Computed values

When O diffusion along the metastable form of the coincidence interface of Mo(110) with two sheets of graphene (matched at 16:22 surface cells, rotated by 6.2°, graphene strained by -0.1% and -2.6%) is calculated with RPBE+D4 (remark: the same calculation in r2SCAN missed its lab check; an idealized interface; its electronic state is unsure; its dispersion energy is unsure; some host atoms leave their sites in the lowest form; the path in the bulk is nearly flat, and its top is unsure; the clean interface may be only metastable), the minimum activation energy over directions, referenced to bulk diffusion is 1.52 eV and the lowest grain-boundary diffusion activation energy relative to bulk, including the segregation energy is -2.40 eV.
When a Sb interstitial (Sb_i) in zinc-blende indium phosphide (F-43m) (in the lowest form on its migration path) is calculated with PBEsol (remark: a rival form or path lies close; the same calculation in r2SCAN missed its lab check), the lowest principal elastic dipole moment at charge +1 and EF = Ev (positive sign: defect expands the lattice) is 8.8 eV, the middle eigenvalue of the elastic dipole tensor, charge state +1, EF at the valence band maximum (positive for lattice expansion) is 14.5 eV and the maximum principal elastic dipole, charge +1, EF − E_VBM = 0 (positive for expansion) is 21.7 eV.
When Ca on Al's site next to a vacancy of Al in alpha-Al2O3 (R-3c) (charge -3, spin 1/2, about C1 symmetry, nucleus: Al with 6 O at 1.83 to 1.98 Å, 1.83 Å from the atom with the most spin) is calculated with DD-PBE0 on HSE06 geometries (remark: the isotropic part lacks core polarization), the isotropic ²⁷Al HFCC is -28.5 MHz and the ²⁷Al dipolar hyperfine coupling b (A∥ = a_iso + 2b) is 0.97 MHz.
We ran r²SCAN molecular dynamics on the S PKA in molybdenum disulphide (MoS2) (2H polytype, bonded to 3 Mo, 150-atom cell at 0 K, at r2SCAN+rVV10's lattice, kicked about 3° off the line of one of its bonds, towards that neighbour, 3° from pointing at a bonded neighbour, 47° from the c axis, on a line that passes 0.1 Å from the Mo atom 2.4 Å ahead) (remark: not checked against measurements; from the kinematics of one head-on collision with a free atom) and found that its threshold H ion energy for any lasting displacement damage is 200 eV, its threshold He ion energy for any lasting displacement damage is 60.0 eV, its threshold B ion energy for any lasting displacement damage is 31.4 eV, its threshold F ion energy for any lasting displacement damage is 25.4 eV, its threshold Ar ion energy for any lasting displacement damage is 24.0 eV and its threshold As ion energy for any lasting displacement damage is 28.2 eV.